Formula  Space group  Case  Method  Remark  Result
trigonal Cd$_2$OS  P3m1  under 0.5 GPa pressure  r2SCAN meta-GGA  -  volume 20.4 Å3/atom
TiAuAl  F-43m  -  DFT (PBEsol)  -  effective mass of electrons 0.59 m0
tetragonal Zr$_2$Nb  I4/mmm  -  HSE03+SOC  -  volume 21.3 Å3/atom
trigonal PbRuTeO$_6$  P312  -2% biaxial strain parallel to (0001)  HISS  -  maximum site-projected spin moment 1.358 μB; total energy per atom referenced to zero strain 11.37 meV atom⁻¹; average in-plane stress (tensile positive) -6.506 GPa
tetragonal CuAgZnGeS$_4$  I-4  -  r2SCAN meta-GGA  -  volume 19.9 Å3/atom
LaNiAl4Ge2  R-3m  -  vdW-DF-C09  doubtful: it includes the strain energy of another functional's geometry  E$_f$ -0.52 eV/atom
orthorhombic Ti$_2$NbIr  Ama2  -  PET-OMAD-S (machine-learned potential)  -  volume 15.7 Å3/atom
tetragonal Hf$_4$GaPb  I422  -  r2SCAN meta-GGA  -  E$_f$ -0.25 eV/atom
rhombohedral YIn$_3$GaN$_5$  R3m  fixed ScIn$_3$GaN$_5$ cell  DFT (PBEsol)  -  frequency of the lowest Γ-point optical mode (negative values denote imaginary frequencies) 29.88 cm^-1
trigonal VWP$_2$  P-3m1  -  r2SCAN meta-GGA  -  frequency of the lowest Γ-point optical mode (negative values denote imaginary frequencies) 200.2 cm^-1; phonon resistivity ρ$_{ph}$ perpendicular to c at T = 300 K 28.26 μΩ cm; c-axis ρ$_e$-ph at 300 K 13.86 μΩ cm; EPC constant λ 0.303; mean free path of electrons at 300 K 6.718 nm
rhombohedral carbonyl sulfide  R3m  -  PBEsol+D3  -  calculated band-gap energy 4.08 eV
tetragonal Ca$_2$VO$_4$  I4/mmm  -  r2SCAN+rVV10  -  DOS within ~0.2 eV of E$_F$ 0.268 states/eV per atom; near-E$_F$ spin polarization 91.88 %; maximum site-projected spin moment 0.806 μB
rhombohedral ScLiSSe  R3m  -  HSE06 hybrid DFT  -  E$_f$ -1.85 eV/atom
CaMg2Ni2  I4/mmm  -  MACE-MPA-0 (machine-learned potential)  -  bulk modulus B$_0$ 56 GPa
TiMo3S5Se3  P3m1  on the lattice of TiSn3S5Se3  r2SCAN+rVV10  -  magnetization M 0.35 μB/atom
MgCu2SiSe4  Pmn21  +6.75% shear strain between [010] and [100]  r2SCAN meta-GGA  -  average nearest-neighbor distance 2.357 Å; distance from silicon to the closest atom in its first coordination shell 2.289 Å; longest Si bond length in the first coordination shell 2.310 Å
trigonal ZrSn$_2$S$_3$Se$_3$  P3m1  -  HSE06+D3(BJ)  -  volume 22.8 Å3/atom
tetragonal Ti$_2$Ta$_5$Hf  I4/mmm  -  DFT (PBEsol)  -  volume 17.7 Å3/atom
NaBaSF  P4/nmm  +1.2% uniaxial strain along [001]  HSE06 hybrid DFT  -  calculated minimum direct band gap 4.308 eV
Tl6MoO12  R-3  -  r2SCAN meta-GGA  -  E$_f$ -1.05 eV/atom
P3O4Br  P4/mmm  -  HSE06 hybrid DFT  -  calculated band-gap energy 0.41 eV
monoclinic BaSrBi$_2$S$_5$  Cm  shear strain of +3.6% between the [100] and [010] directions  DFT (PBEsol)  -  static dielectric constant ε$_0$ 38.6
orthorhombic W$_3$TaRh$_2$  Fmm2  -  r2SCAN meta-GGA  -  E$_f$ 0.07 eV/atom
BeZnGe2As4  I-4  +1% uniaxial strain along [110]  WC  -  volume 21.2 Å3/atom